DFT results

The reaction Ru(tmm)(CO)3 → Ru(tmm)(CO)2* + CO (Ru(tmm)(CO)3 = tricarbonyl(trimethylenemethane)ruthenium) at a full inhibitor layer of (dimethylamino)trimethylsilane (bound by SiMe3(NMe2) + H* → SiC3H9* + C2H7N; 2.3 per nm²) on hydroxylated rutile-type SnO<sub>2</sub>(110) with 4.7 μ1-OH and 4.7 μ2-OH per nm² (lateral cell area: 1.29 nm²) was studied in r2SCAN+rVV10 (remark: not checked against measurements; from a constrained structure, not a true saddle; sensitive to the slab's thickness), where its E<sub>TS</sub> − E(separated reactants) equals 4.21 eV, its energy barrier with respect to the adsorbed state equals 4.61 eV and its increase in TS energy caused by the inhibitor, relative to the uninhibited surface, each at its best site equals 3.11 eV.

Tetrakis(dimethylamido)hafnium adsorbed on a full inhibitor layer of aniline (bound by aniline + OH* → C6H6N* + H2O; 4.6 per nm²), less one molecule per cell, on monoclinic HfO<sub>2</sub>(-111) hydroxylated to 2.3 OH/nm² at terminal sites and 2.3 OH/nm² at bridging sites (lateral cell area: 1.31 nm²) was studied in rev-vdW-DF2//r2SCAN+rVV10 (remark: not checked against measurements), where its molecular ΔE<sub>ads</sub> (negative for binding) equals -0.61 eV.

Within transition-state theory on optB88-vdW//r2SCAN+rVV10, the reaction Ru(acac)3 → C15H20O6Ru* + H* (by C-H scission; Ru(acac)3 = tris(acetylacetonato)ruthenium) on bare W(110) surface (surface cell area 1.48 nm², p = 10 Pa) (remark: r2SCAN+rVV10 missed its lab check on sticking probabilities; a lower path may exist; crowded by its periodic images) is found to have a log10 of the backward rate constant (s⁻¹) at 250 °C of 4.5 and a log10 of the reactive sticking probability at 250 °C of 0.0.

Within RPBE//r2SCAN+rVV10, the reaction MoOCl3* + H2 → MoHCl3(OH)* on disordered RuO2 layer on Ru(0001), with 3.8 OH per nm² (a model of ruthenium's native oxide), carrying the product of O-H* + MoOCl4 → O-MoOCl3* + HCl (lateral cell area: 1.57 nm²) (remark: not checked against measurements; its electronic state is in doubt; one patch of a glass that a learned potential made) is found to have an energy barrier with respect to the adsorbed state of 1.32 eV, an E<sub>TS</sub> − E(separated reactants) of 1.42 eV and a reaction energy to the adsorbed products, relative to the separated reactants of 0.59 eV.

Within r2SCAN+rVV10, the reaction MoO2Br* + H2 → MoHO2* + HBr on non-crystalline TiO<sub>2</sub> with 4.1 OH nm⁻², on which O-H* + MoO<sub>2</sub>Br<sub>2</sub> → O-MoO<sub>2</sub>Br* + HBr has taken place (lateral cell area: 1.46 nm²) (remark: one patch of a glass that a learned potential made; the precursor's own reaction is doubtful) is found to have a length of the new Mo-H bond in the product of 1.71 angstrom.

Within transition-state theory on r2SCAN+rVV10, MoF6 adsorbed on a full inhibitor layer of ethanol (bound by EtOH → C2H5O* + ½ H2; 5.9 per nm²) on bare Mo(110) surface (lateral cell area: 1.54 nm²) (remark: not checked against measurements; the adsorbed precursor is ionized, so this holds only at about one per cell; with estimated vibrations) is found to have an Arrhenius activation energy E<sub>a</sub>,des for desorption of the intact molecule, T = 400 °C of 2.30 eV, a log10(ν<sub>des</sub> / s⁻¹) for desorption of the intact molecule at 400 °C of 15.3, a log10 of the molecular desorption rate constant in s⁻¹ at 250 °C of -6.9, a log10 of the molecular desorption rate constant in s⁻¹ at 400 °C of -1.9 and a log10 of the molecular desorption rate constant in s⁻¹ at 550 °C of 1.2.

MoO2Cl2 adsorbed on a full inhibitor layer of butanethiol (bound by BuSH + OH* → C4H9S* + H2O; 5.8 per nm²), less one molecule per cell, on hydroxylated hexagonal La<sub>2</sub>O<sub>3</sub>(0001) slab with a surface OH concentration of 10.0 nm⁻² (surface cell area 1.20 nm², p = 10 Pa) was studied in transition-state theory on optB88-vdW//r2SCAN+rVV10 (remark: not checked against measurements; the slab has a lower form; the surface has many forms, and lower ones may exist; with estimated vibrations), where its lg θ<sub>eq</sub> for molecular adsorption at 400 °C, with no reactions considered equals -8.1.

Within transition-state theory on r2SCAN+rVV10, the reaction Hf(MeCp)2Me2 → Hf(MeCp)2Me* + Me* (Hf(MeCp)2Me2 = dimethylbis(methylcyclopentadienyl)hafnium) on pristine TiN(100) (surface cell area 1.78 nm², p = 10 Pa) (remark: this method missed its lab check on sticking probabilities; from a constrained structure, not a true saddle; its electronic state is in doubt; with estimated vibrations) is found to have a log10 of the pre-exponential factor for the reaction from the adsorbed state in s⁻¹ at 250 °C of 12.3 and a log10 k<sub>fwd</sub> (k<sub>fwd</sub> in s⁻¹, adsorbed reactant) at 250 °C of 1.6.